Computed values

1. interstitial H near the interface of monoclinic HfO2(001) on amorphous SiO2, 4.4 Å into the amorphous SiO2 from interface 2, bonded to 1 O at charge +1, bonded to 1 Si at charge -1: DFT (r2SCAN) (remark: one site in one model; a metastable level in HSE06; the same calculation in HSE06 missed its lab check) transition level above valence band of monoclinic HfO2 (0/-1) 1.84 eV